Crystal	Space group	System	expt.	Theory	Remark	Result
Sr2GaTaO6	I4/m	biaxially strained by +1% in the (001) plane, cell otherwise fixed	-	mBJ	doubtful	direction-averaged hole mass mh (harmonic mean) 1.703 m0
smithsonite (ZnCO3)	R-3c	+1.5% biaxial strain in the (0001) plane, other dimensions held	-	GLLB-SC	-	direction-averaged hole mass mh (harmonic mean) 1.751 m0
InSc2GaN4	I-4m2	-	-	GGA-PBE	-	direction-averaged hole mass mh (harmonic mean) 0.820 m0
PbWO5	Pc	lattice parameters set to SnWO5 values	-	GGA-PBE	doubtful	direction-averaged hole mass mh (harmonic mean) 2.587 m0
KLaZr2O6	P4/mmm	10 GPa	-	GGA-PBE	doubtful	direction-averaged hole mass mh (harmonic mean) 1.341 m0
P2FeGaO6	R3m	-	-	PBE+U	doubtful	direction-averaged hole mass mh (harmonic mean) 3.120 m0
HfWO5	I4mm	6 GPa	-	GGA-PBE	doubtful	direction-averaged hole mass mh (harmonic mean) 1.635 m0
HfTi3O8	Cm	biaxially strained by -2% in the (100) plane	-	GGA-PBEsol	-	direction-averaged hole mass mh (harmonic mean) 1.463 m0; total energy per atom referenced to zero strain 5.822 meV atom⁻¹; ⟨σ∥⟩ (tension positive) -3.495 GPa
HfTi3Se6S2	-	sheet, on the lattice of HfSn3Se6S2	-	GGA-PBEsol	doubtful: the gap is so narrow that the bands may be inverted	direction-averaged hole mass mh (harmonic mean) 0.116 m0
cubic CsPbF3	Pm-3m	-	-	vdW-DF-cx	-	direction-averaged hole mass mh (harmonic mean) 0.350 m0
SnGeSi2O8	Pm	+1.6% uniaxial strain along [001]	-	r²SCAN	-	direction-averaged hole mass mh (harmonic mean) 1.457 m0; total energy per atom referenced to zero strain 1.684 meV atom⁻¹; uniaxial normal stress (compression negative) 3.932 GPa
Ga2SeS	-	sheet	-	r²SCAN+D3(BJ)	doubtful	direction-averaged hole mass mh (harmonic mean) 3.778 m0
Al2AsSb	P3m1	-	-	r²SCAN+D3(BJ)	-	direction-averaged hole mass mh (harmonic mean) 0.266 m0
thortveitite-type Zn2V2O7	-	ε_[100] = -2.4%, uniaxial	-	r²SCAN	doubtful	direction-averaged hole mass mh (harmonic mean) 2.752 m0
KScBr4	Cmmm	-	-	r²SCAN	-	direction-averaged hole mass mh (harmonic mean) 2.646 m0
MgZnO2	P-6m2	biaxially strained by -2.25% in the (10-10) plane, cell otherwise fixed	-	GGA-PBEsol	-	direction-averaged hole mass mh (harmonic mean) 0.994 m0; total energy per atom referenced to zero strain 12.04 meV atom⁻¹; ⟨σ∥⟩ (tension positive) -7.758 GPa
ScInN2	C2/m	-	-	GGA-PBEsol	-	direction-averaged hole mass mh (harmonic mean) 0.519 m0
AlSb	F-43m	+1% biaxial strain in the (001) plane	unstrained AlSb (F-43m): hole mass 0.4 m_e (mean value)	SCAN	-	direction-averaged hole mass mh (harmonic mean) 0.181 m0; total energy per atom referenced to zero strain 1.578 meV atom⁻¹; ⟨σ∥⟩ (tension positive) 0.856 GPa
InGa2AlO6	R3	-	-	GGA-PBEsol	doubtful	direction-averaged hole mass mh (harmonic mean) 1.462 m0
CdPbSeTe	P3m1	-	-	GGA-PBE	-	direction-averaged hole mass mh (harmonic mean) 0.428 m0
GeSi5	P3m1	ε_[0001] = -2%, uniaxial	-	LDA	-	direction-averaged hole mass mh (harmonic mean) 0.211 m0
Cs2S3	Cmc21	+1.8% shear strain between [010] and [001]	-	r²SCAN+rVV10	-	direction-averaged hole mass mh (harmonic mean) 3.147 m0; total energy per atom referenced to zero strain 0.231 meV atom⁻¹; σ_shear 0.121 GPa
Zn2SSe	P3m1	uniaxial strain ∥ [0001]: +1%, transverse dimensions constant	-	GGA-PBEsol	-	direction-averaged hole mass mh (harmonic mean) 0.332 m0; total energy per atom referenced to zero strain 0.713 meV atom⁻¹; uniaxial normal stress (compression negative) 1.309 GPa
Mg2TiO4	Fd-3m	on the lattice of Mg2SiO4	-	rev-vdW-DF2	-	direction-averaged hole mass mh (harmonic mean) 1.841 m0